First-principles data

Calculations on Ti5Sb (Cmmm) with LDA (remark: doubtful: it includes the strain energy of another functional's geometry) yield a formation energy of -0.25 eV atom⁻¹.